Computed values

Task: estimate the r2SCAN result for NbNiAs (space group Pnma).
Answer: formation energy -0.6 eV per atom

Q: What does r2SCAN give for FeHf₄Si (space group P4/mcc)?
A: The formation energy is -0.3 eV per atom.